Formula	Space group	Case	Method	Result
rhombohedral LaAlO3	R-3c	hydrogen–strontium complex (H_i–Sr_La), q = 0, point group C1	RPBE at r2SCAN's lattice	d(H–O) at the defect 0.991 Å; H...O separation between the hydrogen of the defect and the closest acceptor it points towards 1.729 Å
theta-Al2O3	-	hydrogen–vacancy complex (H_i–V_Al), Cs-symmetric defect, net charge -2	DFT-r2SCAN	H-O bond distance at the defect in the 100-site cell with one k-point 0.963 Å; H···O separation between the defect's hydrogen atom and the nearest acceptor it points towards in the 100-site cell with a single k-point 2.194 Å; total magnetic moment (spin contribution) 0 μ_B